According to r2SCAN+D3(BJ), SnTi3S8 in C2/m has a mean bond length between the Ti site and its 6 nearest neighbours of 2.436 Å.